{"formula": "V8CaSrNa4O24", "sg": "P422, No. 89", "xc": "LDA", "remark": "doubtful: it includes the strain energy of another functional's geometry", "Na2SrV4O12–Na2CaV4O12 mixing energy (P4/nbm endmembers as reference) [meV per atom]": 0.810}